Simulation summary

* BaCaAuAs in F-43m, #216: SevenNet-l3i5 (machine-learned potential) G_VRH 4.32 GPa, modulus of elasticity (Hill average) 12.53 GPa, elastic stiffness constant C11 65.99 GPa, elastic stiffness constant C12 29.71 GPa, elastic stiffness constant C44 0.62 GPa, νH 0.450